Simulation summary

Task: estimate the PBEsol result for the band of the rock of CH2 bonded to C and Si (mixed with the rock of CH2 bonded to two C; one mode per cell) at the reacting site after the step O-H* + O-Si(nPr)Cl2* → (O)2Si(nPr)Cl* + HCl (earlier: Si(nPr)Cl3 binds at O-H and loses Cl as HCl) on a-SiO2 (4.1 OH/nm²) (simulation cell of 1.5 nm²) (remark: not checked against measurements; one small patch, and a learned potential made the glass; the product may have lower forms; less sure, as it couples to atoms that were held).
Answer: infrared intensity (per cell, field normal to the surface) 0.3 km/mol